Computed values

F at the Σ5 (001) twist grain boundary in bcc Mo, interstitial, 2.01 solute atoms per nm² | LAK + Landauer transport (remark: the same calculation in r2SCAN missed its lab check on pure metals' clean boundaries; may not be converged) | solute contribution to the specific grain boundary resistance: 0.3 fΩ m² | areal resistance: 1.49 fΩ m² | mean electron reflectivity: 64.0 % | Landauer conductance divided by cross-sectional area: 0.4305 ×10¹⁵ S/m²
S substituting for Ni at the (110) twin boundary in MnP-type NiSi, 2.94 solute atoms per nm² | PBEsol + Landauer transport (remark: the same calculation in r2SCAN missed its lab check on pure metals' clean boundaries; may not be converged) | solute contribution to the specific grain boundary resistance: 0.64 fΩ m² | areal resistance: 1.79 fΩ m² | mean electron reflectivity: 52.4 % | Landauer conductance divided by cross-sectional area: 0.2932 ×10¹⁵ S/m²
S at the symmetric Σ11 (113)[1-10] tilt GB in face-centered cubic Cu, substitutional at Cu site, 3.14 solute atoms/nm² | LAK + Landauer transport (remark: the same calculation in r2SCAN missed its lab check on pure metals' clean boundaries; may not be converged) | solute contribution to the specific grain boundary resistance: 0.434 fΩ m² | areal resistance: 0.501 fΩ m² | mean electron reflectivity: 36.1 % | Landauer conductance divided by cross-sectional area: 0.7216 ×10¹⁵ S/m²
Σ3 (111) symmetric tilt grain boundary about the [1-10] axis in CsCl-type NiAl, with Cu substituting for Ni, solute coverage of 3.52 nm⁻² | LAK + Landauer transport (remark: the same calculation in r2SCAN missed its lab check on pure metals' clean boundaries; may not be converged) | solute contribution to the specific grain boundary resistance: 0.035 fΩ m² | areal resistance: 0.753 fΩ m² | mean electron reflectivity: 44.8 % | Landauer conductance divided by cross-sectional area: 0.5953 ×10¹⁵ S/m²
Ru solute at the Rh Σ5(210)[001] STGB (fcc), substitutional at Rh site, 1.24 solute atoms/nm² | PBEsol + Landauer transport (remark: the same calculation in r2SCAN missed its lab check on pure metals' clean boundaries; may not be converged) | solute contribution to the specific grain boundary resistance: 0.024 fΩ m² | areal resistance: 0.342 fΩ m² | mean electron reflectivity: 44.4 % | Landauer conductance divided by cross-sectional area: 1.301 ×10¹⁵ S/m²
Cu at the symmetric Σ11 (113)[1-10] tilt GB in face-centered cubic Ir, substitutional at Ir site, 1.17 solute atoms/nm² | LAK + Landauer transport (remark: the same calculation in r2SCAN missed its lab check on pure metals' clean boundaries; may not be converged) | solute contribution to the specific grain boundary resistance: 0.066 fΩ m² | areal resistance: 0.365 fΩ m² | mean electron reflectivity: 42.2 % | Landauer conductance divided by cross-sectional area: 1.158 ×10¹⁵ S/m²
substitutional Si on the Ru site at the Σ5(210)[001] symmetric tilt grain boundary of CsCl-type RuAl, solute coverage of 2.51 nm⁻² | LAK + Landauer transport (remark: the same calculation in r2SCAN missed its lab check on pure metals' clean boundaries; the solute changed the boundary's structure; may not be converged) | solute contribution to the specific grain boundary resistance: 0.76 fΩ m² | areal resistance: 2.70 fΩ m² | mean electron reflectivity: 78.2 % | Landauer conductance divided by cross-sectional area: 0.2894 ×10¹⁵ S/m²
Ta substituting for Si at the Σ11 (113)[1-10] symmetric tilt grain boundary in fluorite CoSi2, solute coverage of 2.13 nm⁻² | r2SCAN + Landauer transport (remark: this method missed its lab check on pure metals' clean boundaries; may not be converged) | solute contribution to the specific grain boundary resistance: 1.3 fΩ m² | areal resistance: 3.28 fΩ m² | mean electron reflectivity: 72.5 % | Landauer conductance divided by cross-sectional area: 0.2209 ×10¹⁵ S/m²
interstitial oxygen at an asymmetric 77° grain boundary in hexagonal close-packed ruthenium, boundary planes (9 -5 -4 -3)/(-3 8 -5 -7), site ranked 47 of 116 by stability with a machine-learned interatomic potential (1 = most stable), 1.09 solute atoms/nm² | PBEsol + Landauer transport (remark: the same calculation in r2SCAN missed its lab check on pure metals' clean boundaries) | solute contribution to the specific grain boundary resistance: 0.087 fΩ m² | areal resistance: 0.794 fΩ m² | mean electron reflectance with the (9 -5 -4 -3) grain as the incident side: 54.0 % | mean electron reflectance with the (-3 8 -5 -7) grain as the incident side: 57.4 % | Landauer conductance divided by cross-sectional area: 0.7019 ×10¹⁵ S/m²
Zn substituting for Si at the (011) twin boundary in C54 TiSi2, 0.88 solute atoms per nm², with a the shortest axis and c the longest | r2SCAN + Landauer transport (remark: this method missed its lab check on pure metals' clean boundaries; may not be converged) | solute contribution to the specific grain boundary resistance: 0.144 fΩ m² | areal resistance: 0.971 fΩ m² | mean electron reflectivity: 37.3 % | Landauer conductance divided by cross-sectional area: 0.3837 ×10¹⁵ S/m²
interstitial N at the (112)[1-10] symmetric tilt grain boundary in C11b MoSi2, solute coverage of 1.22 nm⁻² | PBEsol + Landauer transport (remark: the same calculation in r2SCAN missed its lab check on pure metals' clean boundaries; may not be converged; sensitive to the cell, as the crystal has few channels) | solute contribution to the specific grain boundary resistance: 15.3 fΩ m² | areal resistance: 29.0 fΩ m² | mean electron reflectivity: 80.7 % | Landauer conductance divided by cross-sectional area: 0.02786 ×10¹⁵ S/m²